First-principles data

Compound, Case, Functional, Remark, Result
reaction Ru(chd)(CO)3* → Ru(cyclo[CH2CHCHCHCHCH])(CO)3* + H* on Ru(10-15) precovered with 5.9 O per nm², "1.69 nm² cell, chd: 1,3-cyclohexadiene", RPBE//rev-vdW-DF2, "a ligand is bound by another atom than usual; the layer rearranges into a higher form than its reference, and a lower one may exist; an adsorbed state may be short-lived; the search may have missed a lower arrangement of the layer; the reactant is unbound in this method, so this means little", "intrinsic activation energy of the surface step, from the adsorbed reactant 1.45 eV"
the reaction Mo(acac)3* → Mo(acac)2* + acac* on Mo(110) precovered with 9.1 H per nm², "1.75 nm² cell, acac: acetylacetonate", optB88-vdW//rev-vdW-DF2, the same calculation in rev-vdW-DF2 missed its lab check on clean surfaces' barriers, "intrinsic activation energy of the surface step, from the adsorbed reactant 0.46 eV; transition-state energy relative to the gas-phase reactant -4.85 eV"
reaction Rh(acac)(cod)* → Rh(cod)* + acac* on Rh(211) precovered with 7.9 NH per nm², "1.78 nm² cell, acac: acetylacetonate, cod: 1,5-cyclooctadiene", r2SCAN+rVV10//rev-vdW-DF2, the same calculation in rev-vdW-DF2 missed its lab check on clean surfaces' barriers; the slab's lower magnetic state isn't used, "intrinsic activation energy of the surface step, from the adsorbed reactant 0.96 eV"
*CH3CH2CH2CH → *CH3CH2CH2C + *H over Ir(100), -, optB88-vdW//rev-vdW-DF2, the same calculation in rev-vdW-DF2 missed its lab check, "intrinsic activation energy of the surface step, from the adsorbed reactant 0.24 eV"